{"formula": "gaseous Te(SiMe3)2⁺", "case": "doublet, cation of: bis(trimethylsilyl)tellurium", "xc": "ωB97X-D3(BJ)", "Hirshfeld atomic charge of Te [e]": 0.30, "Hirshfeld charge on each trimethylsilyl ligand [e]": 0.35, "Hirshfeld ρ_s(Te)": 0.89, "Hirshfeld spin population on each trimethylsilyl ligand": 0.06}
{"formula": "gaseous TeF2⁺", "case": "doublet, cation of: tellurium difluoride", "xc": "ωB97X-D3(BJ)", "Hirshfeld atomic charge of Te [e]": 1.16, "net charge on each F atom from Hirshfeld population analysis [e]": -0.08, "Hirshfeld ρ_s(Te)": 0.84, "Hirshfeld spin population on each F atom": 0.08}
{"formula": "gaseous TeH(iPr)⁻", "case": "doublet, in loosely held pieces, anion of: hydrido(isopropyl)tellurium", "xc": "ωB97X-D3(BJ)", "Hirshfeld atomic charge of Te [e]": -0.79, "Hirshfeld ρ_s(Te)": 0.01}
{"formula": "gaseous TeO(OH)2⁻", "case": "doublet, anion of: dihydroxooxotellurium", "xc": "ωB97X-D3(BJ)", "Hirshfeld atomic charge of Te [e]": 0.30, "Hirshfeld partial charge on the terminal oxygen bound to the central tellurium [e]": -0.53, "charge on each hydroxyl ligand (Hirshfeld) [e]": -0.39, "Hirshfeld ρ_s(Te)": 0.64, "Hirshfeld spin on the terminal O bound directly to the central Te": 0.24, "Hirshfeld spin per OH ligand": 0.06}
{"formula": "gaseous TeCl2", "case": "name: tellurium dichloride", "xc": "ωB97X-D3(BJ)", "Hirshfeld atomic charge of Te [e]": 0.26, "net charge on each Cl atom from Hirshfeld population analysis [e]": -0.13}
{"formula": "gaseous Te(SiH3)2⁺", "case": "doublet, cation of: bis(silyl)tellurium", "xc": "ωB97X-D3(BJ)", "Hirshfeld atomic charge of Te [e]": 0.42, "Hirshfeld charge on each silyl ligand [e]": 0.29, "Hirshfeld ρ_s(Te)": 0.89, "Hirshfeld spin population on each silyl ligand": 0.06}
{"formula": "gaseous TeO2Cl2⁺", "case": "doublet, cation of: dichlorodioxotellurium", "xc": "ωB97X-D3(BJ)", "Hirshfeld atomic charge of Te [e]": 0.94, "least positive Hirshfeld charge at a single O center [e]": -0.23, "maximum Hirshfeld atomic charge q_max(O) [e]": -0.01, "net charge on each Cl atom from Hirshfeld population analysis [e]": 0.15, "Hirshfeld ρ_s(Te)": 0.03, "min. Hirshfeld spin on one O atom": 0.04}
{"formula": "gaseous Te(CF3)⁻", "case": "singlet, anion of: (trifluoromethyl)tellurium", "xc": "ωB97X-D3(BJ)", "Hirshfeld atomic charge of Te [e]": -0.63, "trifluoromethyl group charge (Hirshfeld) [e]": -0.37}
{"formula": "gaseous Te(iPr)F⁻", "case": "doublet, anion of: fluoro(isopropyl)tellurium", "xc": "ωB97X-D3(BJ)", "Hirshfeld atomic charge of Te [e]": -0.24, "isopropyl Hirshfeld charge [e]": -0.28, "Hirshfeld atomic charge of F [e]": -0.48, "Hirshfeld ρ_s(Te)": 0.74, "Hirshfeld spin population on the isopropyl ligand": 0.07, "Hirshfeld ρ_s(F)": 0.18}
{"formula": "gaseous TeMe(SiH3)⁺", "case": "doublet, cation of: methyl(silyl)tellurium", "xc": "ωB97X-D3(BJ)", "Hirshfeld atomic charge of Te [e]": 0.55, "Hirshfeld charge of the methyl ligand [e]": 0.15, "net Hirshfeld charge of the SiH3 fragment [e]": 0.30, "Hirshfeld ρ_s(Te)": 0.89, "integrated Hirshfeld spin density on the methyl group": 0.06, "Hirshfeld ρ_spin(SiH₃)": 0.06}
{"formula": "gaseous TeO2F", "case": "name: fluorodioxotellurium", "xc": "ωB97X-D3(BJ)", "Hirshfeld atomic charge of Te [e]": 0.77, "least positive Hirshfeld charge at a single O center [e]": -0.40, "maximum Hirshfeld atomic charge q_max(O) [e]": -0.16, "Hirshfeld atomic charge of F [e]": -0.22, "Hirshfeld ρ_s(Te)": 0.04, "min. Hirshfeld spin on one O atom": 0.06}
{"formula": "gaseous Te(NHMe)2⁻", "case": "doublet, anion of: bis(methylamido)tellurium", "xc": "ωB97X-D3(BJ)", "Hirshfeld atomic charge of Te [e]": -0.21, "Hirshfeld charge on each methylamido ligand [e]": -0.39, "Hirshfeld ρ_s(Te)": 0.51, "Hirshfeld spin population on each methylamido ligand": 0.25}
{"formula": "gaseous TeI3⁺", "case": "singlet, cation of: tellurium triiodide", "xc": "ωB97X-D3(BJ)", "Hirshfeld atomic charge of Te [e]": 0.50, "net charge on each I atom from Hirshfeld population analysis [e]": 0.17}
{"formula": "gaseous Te(OH)(OEt)", "case": "name: ethoxo(hydroxo)tellurium", "xc": "ωB97X-D3(BJ)", "Hirshfeld atomic charge of Te [e]": 0.32, "Hirshfeld charge on the OH ligand [e]": -0.14, "net Hirshfeld charge on the ethoxide ligand [e]": -0.18}
{"formula": "gaseous TeOF4⁺", "case": "doublet, cation of: tetrafluorooxotellurium", "xc": "ωB97X-D3(BJ)", "Hirshfeld atomic charge of Te [e]": 1.18, "Hirshfeld atomic charge of O [e]": 0.04, "least positive Hirshfeld charge at a single F center [e]": -0.07, "maximum Hirshfeld atomic charge q_max(F) [e]": -0.04, "Hirshfeld ρ_s(Te)": 0.03, "Hirshfeld ρ_s(O)": 0.95}
{"formula": "gaseous TeMe(SH)⁺", "case": "doublet, cation of: methyl(sulfanyl)tellurium", "xc": "ωB97X-D3(BJ)", "Hirshfeld atomic charge of Te [e]": 0.61, "Hirshfeld charge of the methyl ligand [e]": 0.16, "sum of Hirshfeld atomic charges over the SH fragment [e]": 0.23, "Hirshfeld ρ_s(Te)": 0.70, "integrated Hirshfeld spin density on the methyl group": 0.04, "Hirshfeld spin population on the sulfanyl ligand": 0.26}